Computed values

[RPBE] In₃Se₄S in Cm (remark: on (001)): DFT-RPBE potential of zero charge (pzc) = 0.51 V, areal double-layer capacitance Cdl from DFT-RPBE = 9.4 μF/cm²
[RPBE] Co₃Ru₃In₂Al₄ in P4/mmm (remark: on (001)): DFT-RPBE potential of zero charge (pzc) = -0.79 V, areal double-layer capacitance Cdl from DFT-RPBE = 18.4 μF/cm²
[RPBE] Y₅CdSi₆Te₁₈ in P321 (remark: on (0001)): DFT-RPBE potential of zero charge (pzc) = 0.74 V, areal double-layer capacitance Cdl from DFT-RPBE = 11.5 μF/cm²
[RPBE] BiSn2Te4 in R-3m (remark: on (0001)): DFT-RPBE potential of zero charge (pzc) = 0.15 V, areal double-layer capacitance Cdl from DFT-RPBE = 13.8 μF/cm²
[RPBE] Pd15S2 in R-3 (remark: on (20−25)): DFT-RPBE potential of zero charge (pzc) = 0.18 V, areal double-layer capacitance Cdl from DFT-RPBE = 14.9 μF/cm²
[RPBE] moncheite (platinum ditelluride) (remark: on (0001)): DFT-RPBE potential of zero charge (pzc) = -0.50 V, areal double-layer capacitance Cdl from DFT-RPBE = 15.1 μF/cm²
[RPBE] Cu₂HfTe₄ in R3̄m (remark: on (0001)): DFT-RPBE potential of zero charge (pzc) = -0.63 V, areal double-layer capacitance Cdl from DFT-RPBE = 12.8 μF/cm²
[RPBE] PdAg₄Au₇ in P3̄m1 (remark: on (0001)): DFT-RPBE potential of zero charge (pzc) = 0.39 V, areal double-layer capacitance Cdl from DFT-RPBE = 12.9 μF/cm²